CrMoAsP₃ (Cm) was studied in DFT-HSE06, where its mean density of states in a window of roughly ±0.4 eV centred on EF equals 0.153 states/eV per atom and its mixing energy relative to MoCrAs₄ and MoCrP₄ in the Cm structure equals 39.84 meV per atom. Within r2SCAN+SOC, v_I× in ordered Ba₂SeI₀.₅Br₀.₅ (P2/m) (32 atoms/cell) is found to have a mean density of states in a window of roughly ±0.4 eV centred on EF of 0.469 states/eV per atom. A neutral Ag-on-Ni antisite in Mg2NiAg (P4/mmm) (32-atom cell) was studied in DFT-HSE06, where its mean density of states in a window of roughly ±0.4 eV centred on EF equals 0.322 states/eV per atom. V_Ni× in Ni₂ScP₂ (I4/mmm) (25 atoms/cell) was studied in DFT-r2SCAN, where its mean density of states in a window of roughly ±0.4 eV centred on EF equals 0.332 states/eV per atom. Within HISS, Se_S in V₂CS₂ (R3̄m) (site fraction 1/14) is found to have a mean density of states in a window of roughly ±0.4 eV centred on EF of 0.255 states/eV per atom. Within DFT-PBEsol, Pb_Au in L12-ordered CuAu₃ (site fraction 1/24) is found to have a mean density of states in a window of roughly ±0.4 eV centred on EF of 0.313 states/eV per atom. Zr_Y (14-fold site) in BiZn₂Y₅ (I4/mcm) (site fraction 1/20) was studied in DFT (LDA), where its mean density of states in a window of roughly ±0.4 eV centred on EF equals 1.031 states/eV per atom. Within DFT-PBEsol, Ti3MoZn2 (Cmmm) is found to have a mean density of states in a window of roughly ±0.4 eV centred on EF of 0.854 states/eV per atom, a G_Hill of 45.69 GPa, a Hill Young's modulus EH of 123.6 GPa, a Voigt-Reuss-Hill Poisson ratio ν_VRH of 0.352, a longitudinal wave speed cL in a polycrystal of 5.432 km/s and a polycrystalline shear wave velocity of 2.594 km/s. V_Cu× (site 2 of 2) in Cu₄Ag₃ (R3) (28 atoms/cell) was studied in DFT-HSE06, where its mean density of states in a window of roughly ±0.4 eV centred on EF equals 0.232 states/eV per atom. V_Ga× in GaAuZr₄N₂ (P6̄m2) (32 atoms/cell) was studied in r2SCAN+SOC, where its mean density of states in a window of roughly ±0.4 eV centred on EF equals 0.513 states/eV per atom. In₄AuAg₅Sb₄ (P1̄) was studied in vdW-DF-C09 (remark: doubtful: the cells may differ in a second way, such as a distortion that only some of them made, so their differences needn't come from the stated change), where its mean density of states in a window of roughly ±0.4 eV centred on EF equals 0.347 states/eV per atom. Ni_Ag in B11 AgTi (P4/nmm) (dopant: Ni, 12.5%) was studied in AM05, where its mean density of states in a window of roughly ±0.4 eV centred on EF equals 0.639 states/eV per atom. Within r2SCAN+SOC, Al₅Ir (I4/mcm) is found to have a mean density of states in a window of roughly ±0.4 eV centred on EF of 0.273 states/eV per atom. A neutral V-on-Ti antisite (site 2 of 2) in Ti3V2C5 (C2/m) (30-atom cell) was studied in DFT-r2SCAN, where its mean density of states in a window of roughly ±0.4 eV centred on EF equals 0.372 states/eV per atom. Within OFR2, Zn_Ir (14-fold site) in Ir₄Zr₃ (R3̄) (site fraction 1/16) is found to have a mean density of states in a window of roughly ±0.4 eV centred on EF of 0.623 states/eV per atom. U₂Ce₂B₃C₅ (Pmm2) was studied in DFT-r2SCAN, where its mean density of states in a window of roughly ±0.4 eV centred on EF equals 0.780 states/eV per atom.